First-principles data

We ran transition-state theory on rev-vdW-DF2//r2SCAN+rVV10 on the reaction W(CO)6 → W(CO)5* + CO at a full inhibitor layer of (dimethylamino)trimethylsilane (bound by SiMe3(NMe2) + H* → SiC3H9* + C2H7N; 2.8 per nm²) on amorphous SiO₂ with 4.1×10¹⁴ OH/cm² (1.45 nm² cell, gas at 10 Pa) (remark: not checked against measurements; an unconfirmed saddle; one patch of a glass that a learned potential made; the slab has a lower form; with estimated vibrations) and found that its log10(net TOF / s⁻¹) at 150 °C, without competing reactions is -23.5, its log10(net TOF / s⁻¹) at 250 °C, without competing reactions is -19.1 and its log10(net TOF / s⁻¹) at 350 °C, without competing reactions is -16.1.
We ran transition-state theory on optB88-vdW//r2SCAN+rVV10 on the reaction [C2H3O2]* + HfCp2Cl2 → Cl* + [C2H3O2]Hf(C5H5)2Cl (HfCp2Cl2 = dichlorobis(cyclopentadienyl)hafnium) at a full inhibitor layer of acetic acid (bound by AcOH + NH2* → C2H3O2* + NH3; 4.3 per nm²) on amorphous Si3N4 with 4.3 NH2 and 4.3 NH per nm² (1.16 nm² cell, gas at 10 Pa) (remark: not checked against measurements; from a constrained structure, not a true saddle; its edge-sharing tetrahedra may be unusually reactive; one patch of a glass that a learned potential made; the slab has a lower form; with estimated vibrations) and found that its log10(net TOF / s⁻¹) at 150 °C, without competing reactions is -19.2, its log10(net TOF / s⁻¹) at 250 °C, without competing reactions is -16.0 and its log10(net TOF / s⁻¹) at 350 °C, without competing reactions is -13.8.
We ran transition-state theory on r2SCAN+rVV10 on the reaction Mo(C6H6)2 → Mo(C6H6)* + C6H6* at a full inhibitor layer of acetic acid (bound by AcOH → C2H3O2* + ½ H2; 7.4 per nm²), less one molecule per cell, on clean W(110) surface (1.48 nm² cell, gas at 10 Pa) (remark: not checked against measurements; a lower path may exist; a structure isn't fully relaxed; a surface atom is drawn up, over an unknown barrier; from a constrained structure, not a true saddle; the final products' energy is unknown; the inhibitors move aside, over an unknown barrier; with estimated vibrations) and found that its log10(net TOF / s⁻¹) at 150 °C, without competing reactions is -100.5, its log10(net TOF / s⁻¹) at 250 °C, without competing reactions is -81.6 and its log10(net TOF / s⁻¹) at 350 °C, without competing reactions is -68.7.
We ran transition-state theory on optB88-vdW//r2SCAN+rVV10 on the reaction C2H5O* + H2 → EtOH + H* at a full inhibitor layer of ethanol (bound by EtOH + OH* → C2H5O* + H2O; 5.9 per nm²) on amorphous HfO₂ with 6.7×10¹⁴ OH/cm² (1.19 nm² cell, gas at 10 Pa) (remark: r2SCAN+rVV10 missed its lab check on layers' densities and losses; one patch of a glass that a learned potential made; the reference surface relaxed to a lower form) and found that its log10(net TOF / s⁻¹) at 150 °C, without competing reactions is -13.8, its log10(net TOF / s⁻¹) at 250 °C, without competing reactions is -9.8, its log10(net TOF / s⁻¹) at 350 °C, without competing reactions is -7.2 and its log10(net TOF / s⁻¹) at 450 °C, without competing reactions is -5.6.